## the reaction CHNH* → CNH* + H* on Hf/N-terminated HfN(100)
harmonic transition-state theory on optB88-vdW//rev-vdW-DF2 results
remark: the same calculation in rev-vdW-DF2 missed its lab check on barriers; the program warned about an electronic state
log10 of the forward rate constant in s⁻¹ (200 °C): 2.0
log10 of the forward rate constant in s⁻¹ (300 °C): 3.9
log10 of the forward rate constant in s⁻¹ (400 °C): 5.3
log10 of the backward rate constant in s⁻¹ (300 °C, per site at unit coverages): 6.5

## W(110) slab, initially bare, with H surface coverage of 4.7 atoms per square nanometre, reaction 1/2 H2(g) → H(surface), 0.85 nm² surface cell
rev-vdW-DF2//r²SCAN+rVV10 results
remark: r2SCAN+rVV10 missed its lab check
mean reaction energy (from zero up to this coverage): -0.73 eV
mean reaction energy (from 3.5 per nm² up to this coverage): -0.70 eV

## t-phase (P42/nmc) ZrO2 with La and Ti dopants on 6.25% and 3.12% of the cation sites and compensating vacancies on 1.56% of the O sublattice, 0 GPa, Zr29La2TiO63 quasirandom supercell, single configuration
DFT-PBEsol results
remark: not checked against measurements
mean optical permittivity: 5.54

## Ru(OH)(a) → RuO(a) + H(a) on the Ru(0001) facet
optB88-vdW//rev-vdW-DF2 results
remark: this method puts whole depositions too far uphill
reaction energy (each species adsorbed separately): 0.14 eV

## vacancy-compensated La-doped Pca2₁ ZrO2, La on 6.25% of cation sites and vacancies on 1.56% of O sites, (111)-oriented film, ε = -2% (biaxial), one Zr30La2O63 special quasirandom structure, monodomain, x1 along the long cell axis, x3 along P referenced to fluorite
r²SCAN+rVV10 results
remark: not checked against measurements
piezoelectric constant e33: -2.04 C/m²
piezoelectric constant e31: -1.11 C/m²
piezoelectric constant e32: -2.21 C/m²
piezoelectric constant e15: -0.16 C/m²
piezoelectric constant e24: 0.71 C/m²

## Cl replacing Al at the Σ3 (112) symmetric tilt boundary about [1-10] in Cu3Au-type Al3Sc, on an Al site at a distance of 0.3 Å from the grain boundary plane, 1 solute atom per 1.64 nm² of boundary
DFT-r2SCAN results
remark: not checked against measurements
segregation energy from a substitutional site in bulk Al3Sc (negative if bound): -1.32 eV

## Q³ α-cristobalite SiO2(101) surface (4.9 SiOH nm⁻²), band of the O-H stretch of OH bonded to Si (the higher in wavenumber of 2 such; 2 modes per cell) at the reacting site after the step Hf-O-H* + HfCl4 → Hf-O-HfCl3* + HCl (earlier: HfCl4 binds at O-H and loses Cl as HCl, then H2O replaces the grafted group's Cl with OH, releasing HCl (three times)), cell area 1.6 nm²
DFT-PBEsol results
remark: not checked against measurements; the product may have lower forms
infrared intensity (per cell, field normal to the surface): 14 km/mol

## clean Si(100)-p(2×2) with buckled dimers, Cl atom (bonded to Hf, and to Si of the surface; one of 2 alike) of intact adsorbed HfCl4, θ = 0.85 nm⁻²
PBEsol ΔSCF on r²SCAN+rVV10 geometries results
remark: not checked against measurements; at best metastable, as a reacted form is lower
core-level Cl 2p3/2 binding-energy shift (relative to Cl bonded to Hf in gaseous HfCl4): -1.33 eV

## reaction in water in which HO2⁻ oxidizes the Ge-H bond of Ge(SiH3)2(OH)-H (a molecular model of SiGe), multistep oxidation in 1 M etchant with 3 extra explicit solvent waters
ωB97M-V/SMD//B3LYP-D4 results
remark: this method missed its lab check; probably too high, as this functional overestimates saddles with a long O-O bond
electronic energy of the second transition state relative to the separated reactants (H-O forms, Ge-H breaks and O-O breaks): 62.6 kJ/mol

## gaseous P(NH2)3, name: triaminophosphine
ωB97M-V without VV10//ωB97X-D3(BJ) results
remark: not checked against measurements
mean static electronic polarizability: 8.48 Å³

## GaP(001)-2×2:H, reaction H(g) + H* → H2(g) (abstraction by a radical) at a surface P atom, one H atom per surface dimer, 1.18 nm² supercell
rev-vdW-DF2//r²SCAN+rVV10 results
remark: not checked against measurements
reaction energy (from the separated reactants to the separated products): -1.41 eV

## gallium zinc oxide (amorphous, 1 Ga per 1 Zn), Ga atom (with a share of the trapped electrons; neighbours O at 1.84, 1.85 and 1.98 Å; nearest metal Ga at 2.51 Å; 1.45 Å from the defect) at an O vacancy (charge 0; the missing O was bonded to 2 Ga and 2 Zn; nearest metals Ga at 1.4 Å, Ga at 1.6 Å, Zn at 2.3 Å, Zn at 2.8 Å and Zn at 2.9 Å)
HSE06 ΔSCF on r²SCAN geometries results
remark: not checked against measurements; a learned potential made the glass
core-level Ga 2p binding-energy shift (relative to its element's mean in the defect-free film): -0.10 eV

## gas-phase reaction Sn(OH)3 → Sn(OH)2 + OH
PBE0-D3(BJ) results
Sn-O distance to the leaving ligand in the reactant: 1.972 Å
total Wiberg-Mayer bond order to the leaving ligand: 0.80
relaxed force constant of the bond that breaks: 283 N/m
Bader charge on the leaving ligand in the reactant: -0.60 e
electronic dissociation energy to unrelaxed fragments: 208 kJ/mol

## alpha-aluminum oxide, W_i, global-minimum configuration found for each charge state
DFT-HSE06 results
remark: the same atoms are lower as another defect; a doubtful state; the supercell may bias an open shell's anisotropy; not checked against measurements
transition level above the valence band top at a hydrostatic volume change of -1.5% (+4/+2): 3.225 eV
transition level above the valence band top at a hydrostatic volume change of +1.5% (+4/+2): 3.321 eV
transition level above the valence band top at -2% biaxial strain in the (001) plane (+4/+2): 3.139 eV
transition level above the valence band top at +2% biaxial strain in the (001) plane (+4/+2): 3.171 eV
transition level above the valence band top at -1% strain under uniaxial stress along [100] in the most favourable orientation (+4/+2): 3.250 eV
transition level above the valence band top at +1% strain under uniaxial stress along [100] in the most favourable orientation (+4/+2): 3.255 eV

## freestanding (-101)-oriented monoclinic ZrO2 (P21/c) thin film with a thickness of 8 cation layers, surface peroxide formed by adding 1 O to each face of the 35 Å² cell
r²SCAN on r²SCAN+rVV10 geometries results
remark: not checked against measurements
surface energy (mean of both faces, relative to the crystal and free O2 at 0 K): 1.54 J/m²
energy relative to the bulk monoclinic (P21/c) phase and free O2 at 0 K: 425.1 meV per cation
energy change from the bare film (per O added as a peroxide, taking up O2, negative if favorable): 0.165 eV
magnitude of the difference between its faces' vacuum levels: 1.14 eV

## beta-Si3N4 (space group P63/m), Be on Si's site, charge -2, no free-carrier scattering, averaged over directions
HSE06 (partly with r²SCAN force constants) + T-matrix and Boltzmann transport results
remark: the same calculation in r2SCAN missed its lab check on dopants that give free carriers; the defect's scattering is probably a little low; the change in the bonds probably reaches beyond the atoms calculated; this method makes the pure crystal's conductivity far too high; a defect's relative effect may be much too large
threshold defect concentration (lowering the lattice thermal conductivity at 300 K by 10%): 3.4e+19 cm⁻³
threshold defect concentration (lowering the lattice thermal conductivity at 300 K by 50%): 5.8e+20 cm⁻³